Calculated properties

hafnium oxide with a largely disordered PdZr metal gate by r2SCAN with HSE06 band edges (remark: a learned potential made the glass; doubtful) -> p-type barrier height 4.236 eV
Ta2Se/single-layer lead iodide junction by r2SCAN+rVV10 with HSE06 band edges (remark: this method failed a lab check: a barrier's change between two contacts, against spectra) -> p-type barrier height 2.929 eV
zirconia with an Al3Ir metal gate by r2SCAN with HSE06 band edges (remark: a learned potential made the glass; doubtful) -> p-type barrier height 4.255 eV
Zr0.7Al0.3O1.59N0.18/gallium nitride insulator-semiconductor interface by r2SCAN with hybrid band edges (remark: a learned potential made the glass) -> valence band offset (VBO, barrier for holes) 0.556 eV
Ga3Be on amorphous Al2O3 by r2SCAN with HSE06 band edges (remark: a learned potential made the glass; doubtful) -> p-type barrier height 4.413 eV
Si0.7Hf0.3O2/4H-SiC insulator-semiconductor interface by r2SCAN with hybrid band edges (remark: a learned potential made the glass) -> valence band offset (VBO, barrier for holes) 3.17 eV
alumina with a largely disordered AlPb metal gate, with 4.5 interfacial O atoms per nm² by r2SCAN with HSE06 band edges (remark: a learned potential made the glass; doubtful) -> p-type barrier height 4.003 eV
hafnium oxide with a crystalline NbRh metal gate by r2SCAN with HSE06 band edges (remark: a learned potential made the glass; doubtful) -> p-type barrier height 3.823 eV